Computed values

## CsBi<sub>2</sub>F<sub>7</sub> (100) surface in #65, 14.5 Å thin film
PBEsol results
ionization energy: 6.61 eV

## HgZn<sub>2</sub>Se<sub>2</sub>Te (11-20) surface in #156, 6.3 Å thin film
BLYP+D3 results
electron affinity: 3.68 eV

## NiWO<sub>4</sub> (010) surface in #13, 5.6 Å thin film
r²SCAN results
remark: not the ground state
electron affinity: 5.82 eV

## Nb5Fe4Si4 in I4/m
r2SCAN+rVV10 results
density of states within about 0.4 eV of the Fermi level: 0.632 states/eV per atom

## B2 CoGa in Pm-3m, W substituting for Ga, 1 in 16
PBEsol results
substitution energy: 1.02 eV

## CdHg<sub>4</sub>SSe<sub>4</sub> in #44
SevenNet-l3i5 (machine-learned potential) results
energy of formation: -0.28 eV/atom

## Y2RuNi3Si4 in P-4m2, Mn substituting for Ni (4-fold site), 1 in 12
r²SCAN results
substitution energy: 0.65 eV

## Cr<sub>8</sub>Rh in #139
LDA results
calculated band gap: 0.00 eV

## D019 WIr<sub>3</sub>, Sb<sub>W</sub> defect, doped with 25% antimony
PBEsol results
density of states within about 0.4 eV of the Fermi level: 0.539 states/eV per atom

## HfMo<sub>2</sub>N<sub>3</sub> in #182
r²SCAN results
density of states within about 0.4 eV of the Fermi level: 0.400 states/eV per atom

## Sc<sub>2</sub>ZrN<sub>3</sub> (001) surface in #71, 4.8 Å thin film
HSE06 results
calculated band gap: 0.00 eV

## HfTi4MoN6 in C2/m, neutral O interstitial, 36-atom cell
BEEF-vdW results
density of states within about 0.4 eV of the Fermi level: 0.385 states/eV per atom

## RhGa3 in P42/mnm, (100) surface, 9.7 Å film
HSE06 results
work function: 4.45 eV

## CaRu<sub>2</sub>P<sub>2</sub> in #139, Mg<sub>Ca</sub> defect, 1-in-5 replacement
PET-OMat-S (machine-learned potential) results
substitution energy: 1.32 eV

## MnPd4Cu2Ni2 in Imm2
MACE-MPA-0 (machine-learned potential) results
bulk modulus: 155 GPa

## LaY<sub>4</sub>P<sub>5</sub> in #71
PBEsol results
density of states within about 0.2 eV of the Fermi level: 0.115 states/eV per atom
shear modulus (Hill average): 57.12 GPa
Young's modulus (Hill average): 140.9 GPa
Poisson's ratio (Hill average): 0.233
longitudinal speed of sound in a polycrystal: 5.910 km/s
transverse speed of sound in a polycrystal: 3.486 km/s